Hf5In3 (P63/mcm, #193), zirconium on the hafnium site (Zr_Hf) (8-fold site), on 1 of 20 sublattice sites
functional: HSE06
density of states within about 0.4 eV of the Fermi level: 0.618 states/eV per atom

AgAu (P-3m1, #164), neutral gold-site vacancy (V_Au), supercell of 36 atoms
functional: HSE06
remark: doubtful
density of states within about 0.4 eV of the Fermi level: 0.282 states/eV per atom